{"compound": "silicon (Si)", "system": "nearest-neighbor Se_{Si}–S_{Si} pair, q = +1, S = 1/2, approximately C_3v symmetry", "method": "r2SCAN on HSE06 geometries", "remark": "probably depends on the cell's size; sensitive to the k-mesh", "net spin magnetization summed over all S sites [electrons]": 0.02, "net spin magnetization summed over all Se sites [electrons]": 0.02, "net spin magnetization summed over all Si sites [electrons]": 0.96}